{"compound": "Nb2CuZn3", "space_group": "P63/mmc", "system": "Li substituting for Zn, 1 in 18", "method": "DFT (PBEsol)", "substitutional energy [eV]": 0.97}
{"compound": "InAsS", "space_group": "P21/m", "system": "P substituting for As, 1 in 8", "method": "DFT-LDA", "remark": "doubtful: it includes the strain energy of another functional's geometry", "substitutional energy [eV]": 0.16}